Compound	Symmetry	Case	Functional	Change in relaxation volume upon pair formation [Å³]	Largest shift in position of any host atom [angstrom]	Al Bader charge [e]	Minimum Al-Cu distance [angstrom]	Displacement of Al from the ideal lattice site [angstrom]	Si Bader charge [e]
Cu	Fm-3m	Al-Si pair (Al on Cu's site and Si on Cu's site), 108-site supercell, 3.61 Å apart, on lattice sites 3.57 Å apart, sharing 4 host neighbours	r2SCAN	-0.2	0.03	1.75	2.53	0.02	0.11